Calculated properties

Compound & Space group & Method & E_f [eV per atom] & observed \\
\hline
Na3MoO4Cl & P4/nmm & HSE06 & -2.1 & - \\
cobalt monoboride & Pnma & PBEsol & -0.5 & - \\
α-ditantalum carbide & - & B3LYP & -0.7 & formation enthalpy -210 kJ/mol (298.15 K) \\
rock-salt barium monosulfide & Fm3̄m & PBEsol & -2.1 & formation enthalpy -440 kJ/mol (NaCl type (B1), 298 K) \\